## Mn4Co5 (space group I4/mmm), +3.6% uniaxial strain along [100], other dimensions held
DFT (r2SCAN) results
mean nearest-neighbour distance: 2.456 angstrom
shortest Co–neighbor distance in the first coordination shell: 2.444 angstrom
longest Co–neighbour distance in the first coordination sphere: 2.607 angstrom